DFT results

With GGA-PBEsol, we obtain for C15 CaPt2 (space group Fd-3m) (remark: without LO-TO splitting) a top optical phonon of 227 cm⁻¹.

Calculations on C8H6N2O2Se4 (space group P-1) (+0.8% biaxial strain in the (100) plane) with rev-vdW-DF2 (remark: doubtful) yield a mean electron mass of 0.67 electron masses.

Calculations on Ni$_{3}$AlAg$_{2}$Cu$_{9}$ (space group Cm) with HISS yield a calculated band gap of 0.0 eV.

With HSE, we obtain for ScNbNi4Al2 (space group P-6m2) a calculated band gap of 0.0 eV.

Calculations on ZrCu$_{4}$Cd (space group F$\bar{4}$3m) with r²SCAN yield an energy of formation of -0.2 eV per atom.

With r²SCAN, we obtain for ordered Rb$_{0.5}$K$_{0.5}$HI$_{2}$ (space group I422) (+3% uniaxial strain along [100]) a calculated band gap of 4.2 eV.

With mTASK, we obtain for C$_{6}$H$_{2}$B$_{2}$Cl$_{2}$S$_{4}$ (space group P$\bar{1}$) (at 2 GPa) (remark: doubtful) a hole mass (harmonic mean over directions) of 0.961 m_e.

Calculations on CaYFe2O5 (space group P4/mmm) with HSE yield a net moment of 1.0 μB per atom.

Calculations on Sn$_{3}$Ge$_{12}$Pb (space group P3m1) (+1% uniaxial strain along [11-20]) with GGA-PBEsol yield a volume of 26 Å³ per atom.

Calculations on TaCu$_{6}$Al$_{5}$ (space group Cmmm) (+2.4% biaxial strain in the (001) plane) with r2SCAN+SOC yield a volume of 13 Å³ per atom.

Calculations on Rb$_{3}$ScF$_{6}$ (space group Fm$\bar{3}$m) with GGA-PBEsol yield a volume of 20 Å³ per atom.

With v2-sregTM, we obtain for TiMnCo$_{4}$Pb$_{2}$ (space group P4/nmm) a net moment of 0.9 μB per atom.